crystal & symmetry & case & theory & result \\
\hline
ordered Hf$_{0.5}$Ti$_{0.5}$TaN$_{2}$ & P2/m & - & DFT-r2SCAN & N(E) within ~0.4 eV of E$_{F}$ 0.390 states/eV per atom \\
ordered Mg$_{0.25}$Zn$_{0.25}$Cd$_{0.5}$Te & P$\bar{4}$m2 & 1 + 1 superlattice & DFT-PBE & reciprocal of the direction-averaged inverse hole effective mass 0.230 m₀ \\